DFT results

crystal & case & method & remark & ΔE$_{rxn}$ (electronic) [eV] & ΔG at 200 °C with each gas at 1 bar [eV] & ΔG at 300 °C with each gas at 1 bar [eV] & ΔG at 400 °C with each gas at 1 bar [eV] \\
\hline
reaction MoH2(EtCp)2(g) + 14 H2O2(g) → Mo(s) + 14 CO2(g) + 24 H2(g) & - & RPBE//rev-vdW-DF2 & this method missed its lab check, putting depositions too far uphill & -36.76 & -54.15 & -56.85 & -59.59 \\
reaction Ru(acac)2(CO)2(g) + 2 Al(CH3)3(g) → Ru(s) + 2 Al(acac)(CH3)2(g) + 3/4 Hacac(g) + 1/4 CO2(g) & Hacac: acetylacetone (enol), acac: acetylacetonate & RPBE//rev-vdW-DF2 & this method missed its lab check, putting depositions too far uphill & -4.00 & -3.53 & -3.46 & -3.39 \\